Computed values

luzonite Ga0.75Al0.25As, Ti at the Ga position (Ti_Ga), chemically ordered alloy | HSE06 (remark: this method missed its lab check on levels) | zero-phonon line for hole capture in charge state -1: 1.32 eV | lattice relaxation energy for hole capture by the -1 charge state: 0.10 eV | luminescence peak if a centre of charge -1 captures a hole radiatively: 1.22 eV | FWHM at 300 K of the luminescence from hole capture by a centre of charge -1: 0.17 eV
2H-MoTe2 [#194], Ce at the Mo position (Ce_Mo) | HSE06 (remark: not checked against measurements) | zero-phonon line for hole capture in charge state -2: 0.63 eV | lattice relaxation energy for hole capture by the -2 charge state: 0.08 eV | luminescence peak if a centre of charge -2 captures a hole radiatively: 0.54 eV | FWHM at 300 K of the luminescence from hole capture by a centre of charge -2: 0.15 eV
InAlP2 [P-4m2], Au on In's site | DD-RSH-CAM | zero-phonon line for hole capture in charge state -2: 1.30 eV | lattice relaxation energy for hole capture by the -2 charge state: 0.17 eV | average phonon energy for hole capture in charge state -2: 37 meV | Huang–Rhys factor (lower bound) for hole capture in the -2 charge state: 4.6 | classical barrier for nonradiative hole capture in charge state -2: 1.90 eV | luminescence peak if a centre of charge -2 captures a hole radiatively: 1.13 eV
cubic ordered Mg0.125Zn0.875Se [#216], Bi at the Zn position (Bi_Zn), ordered-alloy cell, site 4b, Se coordination number 4, mean interatomic distance to these Se atoms 2.47 Å | r2SCAN with HSE06 band edges + a polaron self-interaction correction | zero-phonon line for hole capture in charge state 0: 1.98 eV | lattice relaxation energy for hole capture by the 0 charge state: 0.61 eV | average phonon energy for hole capture in charge state 0: 14 meV | Huang–Rhys factor (lower bound) for hole capture in the 0 charge state: 44.5 | classical barrier for nonradiative hole capture in charge state 0: 0.77 eV | FWHM at 300 K of the luminescence from hole capture by a centre of charge 0: 0.42 eV